DFT results

arsenic substituted for germanium or silicon at the interface between SiO2 and the Si0.75Ge0.25(001) substrate, 1.66×10¹⁴ atoms/cm² / DFT-r2SCAN (remark: a nearly equal site gives another shift; energies inside the oxide are probably several eV too high; an idealized interface; this method failed its lab check) / relative energy when substituting for Si in the first Si0.75Ge0.25 atomic layer (main interface site = 0): 2.95 eV / relative energy (Si site in bulk-like SiO2 vs. main interface site): 6.27 eV / relative energy (O site in bulk-like SiO2 vs. main interface site): 0.81 eV